formula, space group, method, result
Ca2Sb2S5, P21/c, r²SCAN+rVV10, elastic constant C46 -3.8 GPa
Fr2NaAcI6, Fm-3m, HSE, calculated minimum direct band gap 4.51 eV; calculated band gap with SOC 4.28 eV; calculated lowest direct bandgap including spin-orbit interaction 4.28 eV
TaMnP, P-62m, r²SCAN, 400–700 nm absorption cross section per volume of a sphere in water in the small-particle limit 12 μm²/μm³; 700–1350 nm absorption cross section per volume of a sphere in water in the small-particle limit 4.1 μm²/μm³
Pt2MnIn, I4/mmm, r²SCAN, average interband ε₂ between 800 and 2500 nm 20
K4NaCl5, R-3m, r²SCAN+SOC, valence-band spin splitting 0.00 meV; valence-band spin-splitting strength αv 0.00 eV Å; conduction-electron spin splitting 0.00 meV; linear spin-splitting coefficient of the conduction band 0.00 eV Å
Zr2Pd2InBi, I-42d, r²SCAN shifted to the HSE06 gap+SOC, long-wavelength refractive index 4.55; high-frequency dielectric constant ε∞ 20.7; n(589 nm) 5.12; Δn(λ → ∞) 0.019; refractive-index anisotropy at 589 nm 0.251; threshold energy for direct absorption of 1 per micrometer 0.86 eV
MoPd9Cu2, P4/mmm, r²SCAN, hyperbolic bandwidth 0.00 eV; average interband ε₂ between 800 and 2500 nm 69
Mg2Ag2Au, C2/m, r²SCAN, minimum magnesium–gold bond distance d_min 2.79 Å; nearest-neighbour Ag–Ag distance 2.84 Å